OH-terminated amorphous SiO2 (4.1 OH nm⁻²), Mo(CO)6 adsorbed on a full inhibitor layer of octylphosphonic acid (bound by OctPO3H2 + OH* → PC8H18O3* + H2O; 4.1 per nm²), 1.45 nm² surface unit cell; HSE06-D3(BJ)//r²SCAN+rVV10 (remark: not checked against measurements; one patch of a glass that a learned potential made; the slab has a lower form); molecular adsorption energy (negative if bound): -0.52 eV
aminated m-HfO2(001) slab carrying bridge-bonded NH2 (3.8 nm⁻²) and bridge-bonded OH (3.8 nm⁻²), MoO2Cl2 adsorbed on a full inhibitor layer of aniline (bound by aniline + NH2* → C6H6N* + NH3; 3.8 per nm²), less one molecule per cell,, 1.06 nm² surface unit cell; transition-state theory on ωB97M-V//r²SCAN+rVV10 (remark: not checked against measurements; the slab has a lower form; with estimated vibrations); Arrhenius activation energy of molecular desorption (400 °C): 1.72 eV; log10 of the rate constant of molecular desorption in s⁻¹ (250 °C): 2.0; log10 of the rate constant of molecular desorption in s⁻¹ (400 °C): 5.7; log10 of the rate constant of molecular desorption in s⁻¹ (550 °C): 8.1
pristine (100) surface of TiN, reaction Hf(MeCp)2Me2 → Hf(MeCp)Me2* + MeCp* (Hf(MeCp)2Me2 = dimethylbis(methylcyclopentadienyl)hafnium), 1.78 nm² surface unit cell; rev-vdW-DF2//r²SCAN+rVV10 (remark: not checked against measurements); reaction energy (from the separated reactants to the adsorbed products): -0.60 eV
bare W(110), H2O adsorbed on a full inhibitor layer of CF3COOH (bound by CF3COOH → C2OF3* + O* + ½ H2; 3.4 per nm²), 1.48 nm² cell; transition-state theory on rev-vdW-DF2//r²SCAN+rVV10 (remark: r2SCAN+rVV10 missed its lab check on layers' densities and losses); Arrhenius activation energy of molecular desorption (250 °C): 0.67 eV; log10 of the rate constant of molecular desorption in s⁻¹ (150 °C): 8.1; log10 of the rate constant of molecular desorption in s⁻¹ (250 °C): 9.7; log10 of the rate constant of molecular desorption in s⁻¹ (350 °C): 10.7; log10 of the rate constant of molecular desorption in s⁻¹ (450 °C): 11.4
amorphous WO3 with 4.1 OH per nm² (a model of tungsten's native oxide), reaction O-H* + HfCl4 → O-HfCl3* + HCl at a full inhibitor layer of butylphosphonic acid (bound by BuPO3H2 + OH* → PC4H10O3* + H2O; 1.4 per nm²), less one molecule per cell,, 1.46 nm² cell; HSE06-D3(BJ)//r²SCAN+rVV10 (remark: not checked against measurements; one patch of a glass that a learned potential made); transition-state energy (relative to the separated reactants): -0.57 eV; activation barrier (from the adsorbed state): 0.70 eV; shift of the transition-state energy by the inhibitor (inhibited less uninhibited surface, each at its best site): 0.29 eV; reaction energy (from the separated reactants to the adsorbed products): -0.97 eV; reaction energy (from the separated reactants to the separated products): -0.95 eV
clean (0001) facet of Ru, reaction C8H10N* + H2 → PhNMe2 + H* at a full inhibitor layer of N,N-dimethylaniline (bound by PhNMe2 → C8H10N* + ½ H2; 1.9 per nm²), 1.57 nm² surface unit cell; optB88-vdW//r²SCAN+rVV10 (remark: r2SCAN+rVV10 missed its lab check on layers' densities and losses; a lower path may exist; the saddle may be that of another motion); activation barrier (from the adsorbed state): 0.47 eV; transition-state energy (relative to the separated reactants): 0.35 eV; largest barrier from a minimum on the path itself: 0.93 eV
OH-terminated amorphous InGaZnO4 (6.9 OH nm⁻²), reaction O-H* + HfCp(NMe2)3 → O-Hf(C5H5)(NMe2)2* + HNMe2 (HfCp(NMe2)3 = (cyclopentadienyl)tris(dimethylamido)hafnium), 1.16 nm² surface unit cell; r²SCAN+rVV10 (remark: not checked against measurements; one patch of a glass that a learned potential made; the slab has a lower form); reaction energy (from the separated reactants to the adsorbed products): -2.35 eV; reaction energy (from the separated reactants to the separated products): -1.77 eV; desorption energy of the gaseous product: 0.58 eV
clean (0001) facet of Co, reaction RuCpEt(CO)2 → Ru(C5H5)Et(CO)* + CO* (RuCpEt(CO)2 = dicarbonyl(cyclopentadienyl)(ethyl)ruthenium), A = 0.84 nm², P = 10 Pa; transition-state theory on r²SCAN+rVV10 (remark: this method missed its lab check on sticking probabilities); log10 of the prefactor of the reaction from the adsorbed state in s⁻¹ (250 °C): 13.3; log10 of the rate constant of the reaction from the adsorbed state in s⁻¹ (250 °C): 12.3
bare NiSi(010), in the setting Pnma, whose b is the shortest axis, reaction MoO2Cl2 → MoO2Cl* + Cl* at a full inhibitor layer of butanethiol (bound by BuSH → C4H9S* + H*; 4.4 per nm²), less one molecule per cell,, 1.13 nm² cell, gas at 10 Pa; transition-state theory on r²SCAN+rVV10 (remark: not checked against measurements; from a constrained structure, not a true saddle; the reference layer relaxed to a lower form; the slab has a lower form; the top may be a constrained point on the way into the layer; with estimated vibrations); log10 of the net rate per site in s⁻¹, ignoring competing reactions (250 °C): 3.0; log10 of the net rate per site in s⁻¹, ignoring competing reactions (400 °C): 2.3; log10 of the net rate per site in s⁻¹, ignoring competing reactions (550 °C): 1.7
Al2O3 (amorphous, bare surface), reaction [C6H5N]H* + Ru(EtCp)2 → [C6H5N]Ru(EtCp)* + EtCpH (Ru(EtCp)2 = bis(ethylcyclopentadienyl)ruthenium) at a full inhibitor layer of aniline (bound by aniline → C6H6N* + H*; 2.7 per nm²), A = 1.11 nm², P = 10 Pa; transition-state theory on optB88-vdW//r²SCAN+rVV10 (remark: not checked against measurements; one patch of a glass that a learned potential made; the separated products may be too high; with estimated vibrations); Arrhenius activation energy of desorption of the gaseous product (250 °C): 0.87 eV; log10 of the rate constant of desorption of the gaseous product in s⁻¹ (250 °C): 9.5
H/4H-SiC(0001) (one H on every first-layer Si), reaction Si-H* + Hf(OtBu)4 → Si-OtBu* + HfH(OtBu)3 (Hf(OtBu)4 = tetrakis(tert-butoxo)hafnium), A = 1.56 nm², P = 10 Pa; transition-state theory on HSE06-D3(BJ)//r²SCAN+rVV10 (remark: r2SCAN+rVV10 missed its lab check on sticking probabilities; a lower path may exist; on the hexagonally stacked one of this polytype's two terraces; with estimated vibrations); log10 of the net rate per site in s⁻¹, ignoring competing reactions (150 °C): -30.9; log10 of the net rate per site in s⁻¹, ignoring competing reactions (250 °C): -26.2; log10 of the net rate per site in s⁻¹, ignoring competing reactions (350 °C): -23.0; log10 of the net rate per site in s⁻¹, ignoring competing reactions (450 °C): -20.7
wurtzite-phase ZnO(0001) hydroxylated to a coverage of 5.6 bridge-bonded OH per nm², MoF6 adsorbed, 1.08 nm² surface unit cell; transition-state theory on rev-vdW-DF2//r²SCAN+rVV10 (remark: not checked against measurements; includes a rearrangement of the surface; the polar slab has an unscreened field); Arrhenius activation energy of molecular desorption (250 °C): 2.70 eV; log10 of the rate constant of molecular desorption in s⁻¹ (150 °C): -14.7; log10 of the rate constant of molecular desorption in s⁻¹ (250 °C): -8.6; log10 of the rate constant of molecular desorption in s⁻¹ (350 °C): -4.4; log10 of the rate constant of molecular desorption in s⁻¹ (450 °C): -1.4
clean (111) facet of Cu, reaction [C5H4N]* + Ru(tmm)(CO)3 → [C5H4N]Ru(tmm)(CO)2* + CO (Ru(tmm)(CO)3 = tricarbonyl(trimethylenemethane)ruthenium) at a full inhibitor layer of pyridine (bound by pyridine → C5H4N* + ½ H2; 4.7 per nm²), A = 1.48 nm², P = 10 Pa; transition-state theory on optB88-vdW//r²SCAN+rVV10 (remark: not checked against measurements; from a constrained structure, not a true saddle; the final products' energy is unknown; with estimated vibrations); log10 of the net rate per site in s⁻¹, ignoring competing reactions (150 °C): -29.6; log10 of the net rate per site in s⁻¹, ignoring competing reactions (250 °C): -24.2; log10 of the net rate per site in s⁻¹, ignoring competing reactions (350 °C): -20.4
amorphous Si3N4 with 4.3 NH2 and 4.3 NH per nm², carrying the product of N-H* + Ru(dmpd)2 → N-Ru(dmpd)* + Hdmpd, reaction Ru(dmpd)* + H2 → RuH(dmpd)* + H* (with that H on an atom that held the fragment), 1.16 nm² surface unit cell; optB88-vdW//r²SCAN+rVV10 (remark: not checked against measurements; its edge-sharing tetrahedra may be unusually reactive; one patch of a glass that a learned potential made; the precursor's own reaction is doubtful; the slab has a lower form); activation barrier (from the adsorbed state): 0.56 eV; transition-state energy (relative to the separated reactants): 0.49 eV; reaction energy (from the separated reactants to the adsorbed products): -0.21 eV
amorphous MoO3 with 4.1 OH per nm² (a model of molybdenum's native oxide), carrying the product of O-H* + Ru(acac)2(CO)2 → O-Ru(acac)(CO)2* + Hacac, reaction Ru(acac)(CO)2* + H2 → RuH(CO)2* + Hacac, A = 1.46 nm², P = 10 Pa; transition-state theory on optB88-vdW//r²SCAN+rVV10 (remark: not checked against measurements; one patch of a glass that a learned potential made; the precursor's own reaction is doubtful); Arrhenius activation energy of desorption of the gaseous product (250 °C): 1.16 eV; log10 of the rate constant of desorption of the gaseous product in s⁻¹ (250 °C): 6.8
non-crystalline TiO2 (OH coverage 4.1 nm⁻²) carrying the adduct of O-H* + Mo(cht)(CO)3 → O-Mo(CO)3(cht·H)*, reaction Mo(CO)3(cht·H)* + H2 → Mo(CO)2(cht·H)(H2)* + CO, A = 1.46 nm², P = 10 Pa; transition-state theory on HSE06-D3(BJ)//r²SCAN+rVV10 (remark: not checked against measurements; one patch of a glass that a learned potential made); Arrhenius activation energy of desorption of the gaseous product (250 °C): 0.26 eV; log10 of the rate constant of desorption of the gaseous product in s⁻¹ (250 °C): 13.0
clean (110) facet of Mo, reaction MoCl5 → MoCl5* (between the inhibitors) at a full inhibitor layer of hexanethiol (bound by HexSH → C6H13S* + ½ H2; 5.9 per nm²), less one molecule per cell,, A = 1.54 nm², P = 10 Pa; transition-state theory on optB88-vdW//r²SCAN+rVV10 (remark: not checked against measurements; from a constrained structure, not a true saddle; its electronic state is in doubt; the inhibitors move aside, over an unknown barrier; the reference layer relaxed to a lower form; the top may be a constrained point on the way into the layer; with estimated vibrations); log10 of the reverse rate constant in s⁻¹ (400 °C): -7.1
native-oxide model for ruthenium consisting of a disordered RuO2 layer on Ru(0001) with 3.8 OH per square nanometre, reaction HfCp2Cl2 → Hf(C5H5)2Cl* + Cl* (HfCp2Cl2 = dichlorobis(cyclopentadienyl)hafnium), A = 1.57 nm², P = 10 Pa; transition-state theory on r²SCAN+rVV10 (remark: this method missed its lab check on sticking probabilities; includes a rearrangement of the surface; no saddle was found; one patch of a glass that a learned potential made; the product can fall back, so it assumes a further step that takes 1 s); log10 of the net rate per site in s⁻¹, ignoring competing reactions (150 °C): 3.4; log10 of the net rate per site in s⁻¹, ignoring competing reactions (250 °C): 0.0; log10 of the net rate per site in s⁻¹, ignoring competing reactions (350 °C): -2.4; log10 of the net rate per site in s⁻¹, ignoring competing reactions (450 °C): -4.0
H-covered Si0.5Ge0.5(100)-(2×1) in which both atoms of every dimer carry one H each, reaction Ge-H* + SiH3Cl → Ge-Cl* + SiH4, A = 1.22 nm², P = 10 Pa; transition-state theory on ωB97M-V//r²SCAN+rVV10 (remark: r2SCAN+rVV10 missed its lab check on sticking probabilities; one random arrangement of the alloy); log10 of the net rate per site in s⁻¹, ignoring competing reactions (150 °C): -15.7; log10 of the net rate per site in s⁻¹, ignoring competing reactions (250 °C): -12.4; log10 of the net rate per site in s⁻¹, ignoring competing reactions (350 °C): -10.2; log10 of the net rate per site in s⁻¹, ignoring competing reactions (450 °C): -8.5